DFT results

vdW-DF2 predicts that Cd2MgSSe2 (space group Imm2) has a bulk modulus of 48 GPa. DFT-PBEsol predicts that AlInNa2Se4 (space group I-4) has an average electron effective mass of 0.22 mₑ. DFT-r2SCAN gives Zn2Sn2SeTe3 (space group I4/mmm) an average DOS within approximately ±0.2 eV of the Fermi level of 0.263 states/eV per atom. DFT-PBEsol gives CuMgF6 (space group C2/m) (remark: doubtful) an average DOS within approximately ±0.2 eV of the Fermi level of 0.430 states/eV per atom. MACE-MPA-0 (machine-learned potential) predicts that In3B2PAs4 (space group Imm2) (remark: without LO-TO splitting) has a highest-frequency Γ mode without LO–TO splitting of 433 cm-1. N12 gives MoZr3Se6 (space group R-3) a ΔEf of -1.1 eV atom⁻¹. PBEsol+DMFT gives Co2CaAs2 (space group I4/mmm) a long-time d-shell moment in the paramagnet (maximum over sites) of 0.391 μ_B, a largest instantaneous d-shell magnetic moment of 1.409 μ_B and a quasiparticle mass enhancement factor m*/mb of 1.702. SevenNet-0 (machine-learned potential) predicts that PtLaSbO6 (space group P-31m) has a ΔEf of -1.8 eV atom⁻¹. SevenNet-0 (machine-learned potential) gives PtTi8 (space group I4/mmm) (remark: doubtful: it relaxed to a cell whose proportions differ from the given one's by over 8%; without LO-TO splitting) a highest-frequency Γ mode without LO–TO splitting of 197 cm-1. DFT-PBEsol predicts that GeSi5 (space group C222) (+3% biaxial strain in the (001) plane, other dimensions held) has an energy relative to the unstrained structure of 22.37 meV atom⁻¹ and a mean in-plane stress σ∥ (positive = tensile) of 5.522 GPa. DFT-PBEsol predicts that monoclinic Y2O3 (space group C2/m) (at 5 GPa) has a threshold energy for strong absorption (10 per micrometer) of 4.967 eV, a 589 nm reflectivity of 13.94 %, a 589 nm refractive index of 2.192, an absorption index k at 589 nm of 0.000, a 193 nm refractive index of 2.868 and an absorption index k at 193 nm of 0.897. In experiments on Y2O3 (B-type, C2/m) at ambient pressure, the refractive index is 1.97 (at 589 nm, only one index listed). DFT-r2SCAN predicts that Cu2Ba2AsSbF2 (space group P4mm) (-1.2% biaxial strain in the (001) plane) has a V/N of 22 Å3/atom. DFT-HSE06 predicts that VHf6Sb2 (space group P-62m) has an average DOS within approximately ±0.2 eV of the Fermi level of 0.546 states/eV per atom. DFT-r2SCAN predicts that MoNiAg2Al6 (space group Amm2) (at 6 GPa) has an average DOS within approximately ±0.2 eV of the Fermi level of 0.278 states/eV per atom. DFT-r2SCAN gives BaAl2TiO6 (space group R3) (R3 order with 67% unlike pairs) (remark: doubtful) an average electron effective mass of 3.31 mₑ. TPSS gives Zn3SSe2 (space group P3m1) a calculated energy gap of 1.6 eV.